Calculated properties

Q: What does HISS give for hexagonal AlIrY (No. 189)?
A: The density of states within about 0.2 eV of the Fermi level is 0.459 states/eV per atom.

Q: What does r²SCAN give for hexagonal LiEuP (No. 194)?
A: The density of states within about 0.2 eV of the Fermi level is 1.156 states/eV per atom, the spin polarisation near the Fermi level is 100 % and the largest spin moment on one atom is 6.533 μB.

Task: estimate the PBEsol result for Co3Ga (I4/mmm) (on the lattice of Rh3Ga).
Answer: density of states within about 0.2 eV of the Fermi level 1.822 states/eV per atom, mean Fermi velocity 1.764 10⁵ m/s, spin polarisation near the Fermi level -78.23 % and largest spin moment on one atom 1.734 μB

Q: What does WC give for monoclinic TaNbAsBi (No. 8)?
A: The density of states within about 0.2 eV of the Fermi level is 0.266 states/eV per atom.

Q: What does PBEsol give for monoclinic Ti2PdNi (No. 6)?
A: The density of states within about 0.2 eV of the Fermi level is 1.066 states/eV per atom and the mean Fermi velocity is 2.625 10⁵ m/s.

Task: estimate the vdW-DF-C09 result for monoclinic Co2Y2Mg3 (No. 12).
Answer: density of states within about 0.2 eV of the Fermi level 0.774 states/eV per atom

Q: What does SOGGA give for tetragonal LaHg5Sr4 (No. 123)?
A: The density of states within about 0.2 eV of the Fermi level is 0.676 states/eV per atom.

Task: estimate the mBEEF result for monoclinic Hf2W2C3 (No. 12).
Answer: density of states within about 0.2 eV of the Fermi level 0.394 states/eV per atom